Formula & Symmetry & Case & Theory & Remark & Result \\
\hline
BaHfSe3 & Cmcm & neutral H interstitial, 30-atom cell, from the pure elements & rMS-RPBEl & doubtful: it includes the strain energy of another functional's geometry & formation energy 1.0 eV \\
Cu$_4$PdSb$_3$Sr$_2$ & C222, No. 21 & As at the Sb position ($\mathrm{As_{Sb}}$) (4-fold site), 1 out of 9 & DFT (r2SCAN) & - & lattice constant a 6.251 Å; lattice constant b 6.258 Å; lattice constant c 10.61 Å; mean distance from the doped site to its 4 nearest neighbours 2.436 Å; change in volume per atom -1.176 % \\
Cu$_6$Pt & R-3m, No. 166 & neutral Pt vacancy ($\mathrm{V_{Pt}}$), Cu-rich case, periodic cell with 28 atoms & hybrid DFT (HSE06) & doubtful: it includes the strain energy of another functional's geometry & formation energy 0.7 eV \\
La2YAg6Al6 & Fmmm & - & TM & doubtful: it includes the strain energy of another functional's geometry & formation energy -0.3 eV per atom \\